First-principles data

Calculations on miguelromeroite (Mn5(HAsO4)2(AsO4)2·4H2O) with r²SCAN+U yield an arsenic 4p occupation number per atom of 1.2, a normalized first moment of the occupied As 4p projected density of states about the VBM of -5.96 eV, an oxygen 2p occupation number per atom of 5.1 and a normalized first moment of the occupied O 2p projected density of states about the VBM of -4.13 eV.
With r²SCAN+rVV10, we obtain for PaOSBr [R3m] a cell volume per atom of 21.8 Å³/atom.
Calculations on WMo3 [R-3m] with DFT-r2SCAN yield a shear elastic modulus of 135 GPa, an E-modulus of 350 GPa, a Poisson coefficient of 0.30, a density of 12.5 g/cm3, a bulk modulus under hydrostatic loading of 285 GPa and a universal anisotropy index (5G_V/GR + KV/KR − 6) of 0.17.
Calculations on NaAg(CO3)2 [R-3] with DFT-HSE06 yield a calculated smallest valence-to-conduction band separation at the same k-point of 1.34 eV.
With DFT-r2SCAN, we obtain for CaCdSnO4 [Imma] a Sn-site Vzz of -10.5 ×10²¹ V/m² and an asymmetry parameter η of the Sn EFG tensor of 0.80.
Calculations on Gd3Ir [Pnma] with DFT-r2SCAN yield a density of states at the Fermi level with spin-orbit coupling of 0.81 per eV per atom.
With DFT-r2SCAN, we obtain for La2Pd4GaSi3 [P-4m2] a magnitude of e²qQ/h at the Ga site of 21.7 MHz and a highest Ga NQR frequency of 10.9 MHz.
Calculations on Ba2Ag3Sb5 [C2/c] with r²SCAN+rVV10 yield a barium 5p occupation number per atom of 6.0, a barium 5p band centre (filled states only, Fermi level at zero) of -14.11 eV, a silver 4d occupation number per atom of 9.8, a silver 4d band centre (filled states only, Fermi level at zero) of -5.14 eV, an antimony 5s occupation number per atom of 1.8 and an antimony 5s band centre (filled states only, Fermi level at zero) of -9.34 eV.
Calculations on Mg3Ni3PdO8 [R-3m] with r²SCAN+U shifted to the HSE06 gap yield a no(589 nm) of 2.17 and a refractive index at 589 nm for light polarized along c of 2.15.
With DFT-r2SCAN, we obtain for BaRh2AsP [Cmcm] a ρλ along the worst axis of 29.1 ×10⁻¹⁶ Ω m².
With DFT-r2SCAN, we obtain for V4Mn5Fe [P4/mmm] a vanadium 3d occupation number per atom of 3.9, a vanadium 3d band centre (filled states only, Fermi level at zero) of -1.91 eV, a manganese 3d occupation number per atom of 5.8, a manganese 3d band centre (filled states only, Fermi level at zero) of -2.29 eV, an iron 3d occupation number per atom of 6.7 and an iron 3d band centre (filled states only, Fermi level at zero) of -2.60 eV.
With r²SCAN+U, we obtain for KCoSbF6 [P3] an effective valence band density of states (300 K) of 4.3e+20 cm^-3, a separation of the two highest valence bands in the VBM spin channel of 0.24 eV and a separation of the valence-band edges of the two spin channels of 0.38 eV.